According to RPBE on rescaled PBEsol geometries, a (112) slab of nickel silicide (NiSi2) (unreconstructed fluorite lattice, miscut from (111), terraces capped by a whole Si-Ni-Si triple layer, third most favourable edge in PBEsol with chemical potentials halfway between their limits, 4-coordinate Ni as the most undercoordinated atom, 1 Si atom missing per repeat compared with the bulk and terraces) (remark: not checked against measurements) has a surface energy (chemical potentials midway between the pure elements' limits) of 1.15 J m⁻². At the harmonic transition-state theory on r²SCAN+rVV10//rev-vdW-DF2 level, the reaction cyclo[C(CH(CH2)(CH3))CHCC(CH3)(O)CHCH]* → cyclo[C(CH(CH2)2)CHCC(CH3)(O)CHCH]* + H* on Ru(10-15) (remark: the same calculation in rev-vdW-DF2 missed its lab check on barriers) shows a log10 of the forward rate coefficient in s⁻¹ at 200 °C of 5.8, a log10 of the forward rate coefficient in s⁻¹ at 300 °C of 7.0, a log10 of the forward rate coefficient in s⁻¹ at 400 °C of 7.8 and a log10 of the reverse rate constant in s⁻¹ at 300 °C, per site at unit coverages of 5.9. At the rev-vdW-DF2//r²SCAN+rVV10 level, the reaction Mo(PhEt)2 → C16H19Mo* + H* (by C-H scission; Mo(PhEt)2 = bis(ethylbenzene)molybdenum) at a full inhibitor layer of (dimethylamino)trimethylsilane (bound by SiMe3(NMe2) → SiC5H14N* + ½ H2; 2.0 per nm²) on clean molybdenum (110) surface (in-plane cell area 1.54 nm²) (remark: not checked against measurements; a structure isn't fully relaxed) shows a ΔE, separated reactants → adsorbed products of -0.48 eV. According to PBEsol + Boltzmann transport with a constant mean free path, hexagonal barium titanium selenide (BaTiSe3) (P63/mmc) (structure optimized with r2SCAN) (remark: the same calculation in r2SCAN missed its lab check; without dispersion, so weakly bound layers or chains may lie too far apart; so anisotropic that a polycrystal's value can lie far from the mean) has a 295 K Hall concentration (unsigned, from the mean Hall coefficient) of 0.165 ×10²² cm⁻³ and a 295 K Hall mobility per nm of MFP of 6.74 cm²/Vs.